| compound | symmetry | functional | remark | formation energy [eV/atom] |
|---|---|---|---|---|
| LuZrZn6 | P-6m2 | PBEsol | - | -0.29 |
| tetragonal Al$_{2}$Mn$_{3}$Nb | P4/mmm, tetragonal | rMS-RPBEl | doubtful | -0.19 |
| trigonal Al$_{8}$La$_{3}$Sr | P3m1, trigonal | PBEsol | - | -0.42 |
| tetragonal AlC$_{2}$Zr | P4/mmm, tetragonal | PET-OMat-S (machine-learned potential) | - | -0.04 |
| MnHg3Se4 | P-42m | N12 | doubtful: it includes the strain energy of another functional's geometry | -0.15 |
| trigonal ordered Ge$_{0.5}$Si$_{2.5}$C | P3m1, trigonal | TM | - | 0.31 |
| Ga2ZnSeSTe2 | P1 | r2SCAN | - | -0.63 |
| monoclinic BrHSeTl$_{2}$ | P2$_{1}$/m, monoclinic | PBEsol | - | -0.44 |
| TiWCu | I4mm | PBEsol | - | 0.21 |
| tetragonal ordered SrSe$_{0.8}$Te$_{0.2}$ | I4/m, tetragonal | r2SCAN+D4 | doubtful: it includes the strain energy of another functional's geometry | -2.29 |
| tetragonal CoGeNiZn | I$\bar{4}$m2, tetragonal | PBEsol | - | -0.22 |
| rhombohedral Cu$_{3}$KP$_{2}$Rb$_{2}$ | R$\bar{3}$m, rhombohedral | HSE06 | - | -0.37 |
| LaYGaSi | Amm2 | LDA | - | -0.74 |
| trigonal Be$_{2}$SSe$_{3}$Sn$_{2}$ | P3m1, trigonal | PBEsol | - | -0.47 |
| cubic BiRuV | F$\bar{4}$3m, cubic | PBEsol | - | 0.18 |
| tetragonal IrPtTaZn | I$\bar{4}$m2, tetragonal | r2SCAN | - | -0.65 |